* B2 CsCl, (110) in-plane biaxial strain of +0.75%: PBE static dielectric constant κ 10.4 [expt.: unstrained CsCl (Pm-3m): static permittivity 7.2 (infrared reflectivity oscillator fit)]
* zinc-blende BP, [111] axis strained uniaxially by -1%: PBEsol lowest zone-centre optic mode frequency (negative when imaginary) 814.1 cm⁻¹, average electronic part of the relative permittivity 9.306 [expt.: unstrained BP (zinc-blende, F-43m): electronic permittivity 8.2]